crystal; space group; case; functional; surface energy γ [J/m2]
LiCu6Au12; R-3; (11-20) surface; r2SCAN meta-GGA; 1.1